compound & space group & system & theory & remark & surface energy [J m-2] \\
\hline
Al$_5$CuS$_8$ & P$\bar{4}$2m & (001) face & r²SCAN & may be polar & 0.6 \\
Rh$_2$Th$_5$ & C2/c & (110) face & r²SCAN & - & 1.3 \\
O$_5$SrTi$_2$ & Pnma & (111) face & r²SCAN & - & 0.9 \\
monoclinic Cr$_2$K$_3$NaO$_8$ & - & (001) face, non-spin-polarized & r²SCAN & may be polar & 0.8 \\
AsGaSe & Pnma & (001) face & r²SCAN+rVV10 & - & 0.2 \\
AgHg$_2$InSe$_4$ & Cm & (20$\bar{1}$) face & r²SCAN+rVV10 & - & 0.3 \\
LaO$_{15}$Sr$_4$Ti$_5$ & C2/m & (40$\bar{1}$) face & r²SCAN+rVV10 & - & 1.5 \\
CuHfPd & I4mm & (103) face & r²SCAN & - & 2.2 \\
LaMnSi$_2$ & Cmcm & (010) face & r²SCAN & - & 1.5 \\
Ti4Co25 & I-43m & (100) surface & r²SCAN & - & 2.4 \\
Mo$_2$Nb$_3$Ta$_2$ & R$\bar{3}$m & (10$\bar{1}$0) face & r²SCAN & - & 2.9 \\
cubic perovskite strontium molybdate(IV) & - & (100) face & r²SCAN & - & 1.3 \\